Calculated properties

* La2MnRhO6 (space group C2/m): r2SCAN+U hole effective mass perpendicular to the bc plane 0.77 m_e, mh* (∥ c) 4.2 m_e, b-axis hole mass mh,b 6.4 m_e
* ordered Sr0.5Ca0.5Ge2 (space group Immm): r²SCAN mean net atomic charge of Sr from Bader analysis 1.37 e, mean net atomic charge of Ca from Bader analysis 1.41 e, mean net atomic charge of Ge from Bader analysis -0.70 e
* BaRh2AsP (space group I4mm): r²SCAN interband imaginary permittivity ε″ at 3 eV 11, interband imaginary permittivity ε″ at 5 eV 7.2
* Cu3BrCl3 (space group P63/m): HSE size of the largest magnetic moment inside any copper atomic sphere 0.24 Bohr magnetons